First-principles data

compound & system & method & remark & bond dissociation energy at 0 K [eV] \\
\hline
the gas-phase dissociation AlCl(PH3) → Al(PH3) + Cl & - & B2GP-PLYP-D3(BJ)//ωB97X-D3(BJ) & not checked against measurements & 4.97 \\
HCOOH → O$_2$CH + H (gas phase) & parent molecule: formic acid & r2SCAN-D4//ωB97X-D3(BJ) & not checked against measurements & 4.38 \\
gas-phase dissociation Cu(OMe) → Cu + OCH3 & - & ωB97M-V//ωB97X-D3(BJ) & not checked against measurements & 2.46 \\
SiF$_2$Cl$_2$ → SiFCl$_2$ + F (gas phase) & - & ωB97M-V//ωB97X-D3(BJ) & not checked against measurements & 6.78 \\
MoCl$_5$(OH) → MoCl$_4$(OH) + Cl (gas phase) & - & PBE0-D3(BJ)//ωB97X-D3(BJ) & not checked against measurements & 1.28 \\
gas-phase dissociation TaMeCl → TaMe + Cl & - & r2SCAN-D4//ωB97X-D3(BJ) & not checked against measurements; a ground state's spin is unsure & 5.14 \\
NbI$_5$ → NbI$_4$ + I (gas phase) & - & B2GP-PLYP-D3(BJ)//ωB97X-D3(BJ) & not checked against measurements & 1.75 \\
gas-phase dissociation HfEt(NMe2) → Hf(NMe2) + C2H5 & - & B2GP-PLYP-D3(BJ)//ωB97X-D3(BJ) & not checked against measurements; the spin-orbit correction may lower a closed shell slightly too much & 2.81 \\
gas-phase dissociation Ru(dmbd)(CO) → Ru(dmbd) + CO & dmbd: 2,3-dimethylbutadiene & r2SCAN-D4//ωB97X-D3(BJ) & not checked against measurements & 2.63 \\
FNO → NF + O (gas phase) & - & B2GP-PLYP-D3(BJ)//ωB97X-D3(BJ) & not checked against measurements & 5.61 \\
MoClBr → MoCl + Br (gas phase) & - & r2SCAN-D4//ωB97X-D3(BJ) & not checked against measurements & 3.39 \\
gas-phase dissociation Mg(thd)2 → Mg(thd) + thd & thd: 2,2,6,6-tetramethyl-3,5-heptanedionato & PBE0-D3(BJ)//ωB97X-D3(BJ) & not checked against measurements & 5.36 \\
HfClBr → HfCl + Br (gas phase) & - & CCSD(T)//ωB97X-D3(BJ) & not checked against measurements & 4.46 \\
SiH$_3$(NCO) → SiH$_2$(NCO) + H (gas phase) & - & B2GP-PLYP-D3(BJ)//ωB97X-D3(BJ) & not checked against measurements & 3.83 \\
IrF$_2$Cl → IrFCl + F (gas phase) & - & B2GP-PLYP-D3(BJ)//ωB97X-D3(BJ) & not checked against measurements & 3.27 \\
gas-phase dissociation SiMe(NEt2) → Si(NEt2) + CH3 & - & CCSD(T)//ωB97X-D3(BJ) & not checked against measurements & 3.07 \\
HCO → CO + H (gas phase) & - & ωB97M-V//ωB97X-D3(BJ) & not checked against measurements & 0.62 \\
gas-phase dissociation MoO2EtCl → MoO2Cl + C2H5 & - & CCSD(T)//ωB97X-D3(BJ) & not checked against measurements; some of this molecule's thresholds have a large triples correction & 2.88 \\
HfOI$_2$ → HfOI + I (gas phase) & - & PBE0-D3(BJ)//ωB97X-D3(BJ) & not checked against measurements & 3.56 \\
gas-phase dissociation NsBu2 → CH3CHNCH(CH3)CH2CH3 + C2H5 & parent molecule: di-sec-butylaminyl radical & B2GP-PLYP-D3(BJ)//ωB97X-D3(BJ) & not checked against measurements & 0.66 \\
MoSCl$_2$ → MoSCl + Cl (gas phase) & - & PBE0-D3(BJ)//ωB97X-D3(BJ) & not checked against measurements & 4.11 \\
Pt(CO)$_2$ + CO dissociation channel of the isolated Pt(CO)$_3$ molecule & - & ωB97M-V//ωB97X-D3(BJ) & not checked against measurements & 0.91 \\
InHFCl → InFCl + H (gas phase) & - & PBE0-D3(BJ)//ωB97X-D3(BJ) & not checked against measurements & 2.74 \\
dissociation of an isolated Rh(allyl) molecule into atomic rhodium and an allyl radical & - & B2GP-PLYP-D3(BJ)//ωB97X-D3(BJ) & not checked against measurements; a ground state's spin is unsure; an atom's spin-orbit lowering may be too small & 3.29 \\